DFT results

Rh₂P (100)/TbAs (100) stack by r²SCAN+rVV10 -> work of separation 2.87 J m-2, minimum interfacial distance 2.41 Å, ΔΦ (film relative to the substrate) 0.773 eV
SrHg (110) on top of orthorhombic CaSnO₃ (001) by r²SCAN+rVV10 with HSE06 band edges (remark: this method failed a lab check: a barrier's change between two metals on one substrate) -> Schottky barrier Φn 0.704 eV, Schottky barrier Φp 3.50 eV
TiGa₃ (101)/Cu₃Sn (100) stack by r²SCAN+rVV10 -> work of separation 2.54 J m-2, minimum interfacial distance 2.34 Å, ΔΦ (film relative to the substrate) -0.233 eV
ZnTe (100)/OsAl₂ (001) stack by r²SCAN+rVV10 -> work of separation 1.36 J m-2, minimum interfacial distance 2.69 Å, interface dipole 0.973 eV